First-principles data

1. Sc2CBr2 (No. 164): diffusion Monte Carlo on cohesion (with LDA's fixed nodes, against r2SCAN+rVV10) change in cohesive energy on going from DFT to diffusion QMC -0.25 eV/atom